Computed values

Formula	Case	Theory	Remark	log K for binding at 25 °C
reaction [In(H2O)6]³⁺ + Br⁻ ⇌ [InBr(H2O)5]²⁺ + H2O in aqueous solution	-	r2SCAN-D4/SMD//B3LYP-D4 with 12 explicit outer waters	the same calculation in ωB97M-V/SMD missed its lab check; the method's mean absolute error on like measurements is 1.9 log units	2.2
aqueous-phase ligand substitution [Pb(H2O)6]²⁺ + C3H3N2⁻ → [Pb(C3H4N2)(OH)(H2O)2]⁺ + 3 H2O	ligand, in any protonation state: imidazole	r2SCAN-D4/SMD//B3LYP-D4 with 12 explicit outer waters	the same calculation in ωB97M-V/SMD missed its lab check; the method's mean absolute error on like measurements is 1.9 log units	11.0
aqueous ligand exchange [Ru(H2O)6]³⁺ + C2H6O7P2²⁻ → [Ru(C2H6O7P2)(H2O)4]⁺ + 2 H2O	ligand, in any protonation state: 1-hydroxyethane-1,1-diphosphonate	PBE0-D3(BJ)/SMD//B3LYP-D4 with no outer waters	the same calculation in ωB97M-V/SMD missed its lab check; the method's mean absolute error on like measurements is 8.8 log units	27.6
complexation equilibrium [VF(H2O)5]²⁺ + F⁻ ⇌ [VF2(H2O)4]⁺ + H2O in water	-	r2SCAN-D4/SMD//B3LYP-D4 with 12 explicit outer waters	the same calculation in ωB97M-V/SMD missed its lab check; the method's mean absolute error on like measurements is 1.9 log units	6.0